Simulation summary

At the r²SCAN level, AlBPSb (space group P3m1, No. 156) (-1% biaxial strain in the (0001) plane) shows an elastic strain energy of 2.919 meV/atom and an average in-plane stress (σ_xx + σ_yy)/2 (tensile > 0) of -2.400 GPa. According to PBEsol, CaV2O6 (calcium metavanadate) (space group C2/m, No. 12) (-1% uniaxial strain along [001]) has an elastic strain energy of 0.432 meV/atom and a uniaxial stress (tension positive) of -0.370 GPa.